First-principles data

Sr2Pd2Ge (Fdd2) by r2SCAN -> volume 23.9 Å³/atom